DFT results

| Crystal | Functional | Remark | Result | lab value |
|---|---|---|---|---|
| interface between a-Sc0.6B0.4O1.5 and GaN | r2SCAN with hybrid band edges | a learned potential made the glass; this method failed a lab check: barrier for electrons | conduction band offset ΔE_c (positive if lower in GaN) 2.87 eV | - |
| hexagonal Re(0001)/trigonal Ho2O2Se(0001) | r2SCAN+rVV10 with HSE06 band edges | this method failed a lab check: a barrier's change between two metals on one substrate; 4f levels left out | n-type SBH 1.44 eV; p-type SBH 1.52 eV | - |
| hexagonal Mg(0001)/hexagonal LiO(11-20), fit 3 | r2SCAN+rVV10 with HSE06 band edges | this method failed a lab check: a barrier's change between two metals on one substrate | n-type SBH 1.52 eV; p-type SBH 2.84 eV | - |
| BiOI monolayer in contact with Ta(111) | r2SCAN+rVV10 with HSE06 band edges | the sheet didn't stay whole; this method failed a lab check: a barrier's change between two contacts, against spectra | n-type SBH -0.301 eV; p-type SBH 2.36 eV | - |
| α-Ga(001)/orthorhombic BaTiO3(010) | r2SCAN+rVV10 with HSE06 band edges | this method failed a lab check: a barrier's change between two metals on one substrate | n-type SBH 0.141 eV; p-type SBH 3.37 eV | - |
| P42/mnm Ti2N(210) on P312 SrGeTeO6(11-20) | r2SCAN+rVV10 with HSE06 band edges | this method failed a lab check: a barrier's change between two metals on one substrate | n-type SBH 1.56 eV; p-type SBH 3.69 eV | - |
| CaCu5-type ThIr5(10-10)/triclinic HfZrO4(101) [baddeleyite (-101)] | r2SCAN+rVV10 with HSE06 band edges | this method failed a lab check: a barrier's change between two metals on one substrate | n-type SBH 1.29 eV; p-type SBH 4.07 eV | - |
| fcc Ag(100)/tetragonal Si3Ge(210) [diamond structure (310)] | r2SCAN+rVV10 with HSE06 band edges | this method failed a lab check: a barrier's change between two metals on one substrate | n-type SBH 0.571 eV; p-type SBH 0.254 eV | - |
| fcc Cu(100)/tetragonal BaSrTi2O6(110) [perovskite (100)], fit 2 | r2SCAN+rVV10 with HSE06 band edges | this method failed a lab check: a barrier's change between two metals on one substrate | n-type SBH 0.169 eV; p-type SBH 3.14 eV | - |
| HfS2 monolayer in contact with Ir(111) | r2SCAN+rVV10 with HSE06 band edges | this method failed a lab check: a barrier's change between two contacts, against spectra | n-type SBH 0.568 eV; p-type SBH 1.48 eV | - |
| fcc Cu(100)/tetragonal ZnSnAs2(100) | r2SCAN+rVV10 with HSE06 band edges | this method failed a lab check: a barrier's change between two metals on one substrate | n-type SBH 0.394 eV; p-type SBH 0.249 eV | - |
| fcc Al(111)/rhombohedral CdCl2(0001) | r2SCAN+rVV10 with HSE06 band edges | this method failed a lab check: a barrier's change between two metals on one substrate | n-type SBH 0.193 eV; p-type SBH 4.67 eV | - |
| tetragonal Ta2Ni(101)/orthorhombic PbZrO3(100) | r2SCAN+rVV10 with HSE06 band edges | this method failed a lab check: a barrier's change between two metals on one substrate | n-type SBH 1.33 eV; p-type SBH 2.21 eV | - |
| I41md NbAs(001) on P-1 HfZrO4(101) [baddeleyite (-101)] | r2SCAN+rVV10 with HSE06 band edges | this method failed a lab check: a barrier's change between two metals on one substrate | n-type SBH 0.933 eV; p-type SBH 4.44 eV | - |
| Zn on GaP(001) | r2SCAN with HSE06 band edges | this method failed a lab check: a barrier's change between two contacts on one III–V crystal; this method failed a lab check: a barrier's change between two nitrides or other such compounds on Si or Ge | n-type SBH 1.32 eV; p-type SBH 0.919 eV | - |
| fcc Ag(110)/tetragonal ZnGeAs2(110) | r2SCAN+rVV10 with HSE06 band edges | this method failed a lab check: a barrier's change between two metals on one substrate | n-type SBH 0.746 eV; p-type SBH 0.276 eV | - |
| Ag/BeTe(110) Schottky contact | r2SCAN with HSE06 band edges | this method failed a lab check: a barrier's change between two contacts on one III–V crystal; this method failed a lab check: a barrier's change between two nitrides or other such compounds on Si or Ge | n-type SBH 1.88 eV; p-type SBH 0.527 eV | - |
| hexagonal WC(11-20)/orthorhombic Ag3PS4(010) | r2SCAN+rVV10 with HSE06 band edges | this method failed a lab check: a barrier's change between two metals on one substrate | n-type SBH 1.70 eV; p-type SBH 0.592 eV | - |
| HfO2(001) (tetragonal zirconia type)/AgMg(110) interface | r2SCAN+rVV10 with HSE06 band edges | - | n-type SBH 1.20 eV | - |
| cubic ScPd3(100)/tetragonal Na3PaF8(001) | r2SCAN+rVV10 with HSE06 band edges | this method failed a lab check: a barrier's change between two metals on one substrate | n-type SBH 0.196 eV; p-type SBH 6.11 eV | - |
| Fm-3m Au(100) on Ia-3 Dy2O3(110) | r2SCAN+rVV10 with HSE06 band edges | this method failed a lab check: a barrier's change between two metals on one substrate; 4f levels left out | n-type SBH 3.05 eV; p-type SBH 2.44 eV | - |
| Cmcm ScGe(111) on Pmn21 Te2SO7(010) | r2SCAN+rVV10 with HSE06 band edges | this method failed a lab check: a barrier's change between two metals on one substrate | n-type SBH 1.14 eV; p-type SBH 3.69 eV | - |
| Ti(0001) on SrF2(110) (fluorite structure) | r2SCAN+rVV10 with HSE06 band edges | - | n-type SBH 2.22 eV | - |
| Ni2Si/Si(111) Schottky contact | r2SCAN with HSE06 band edges | - | n-type SBH 0.314 eV; p-type SBH 0.805 eV | Ni2Si on Si: Schottky barrier for electrons 0.66 eV (n-type) |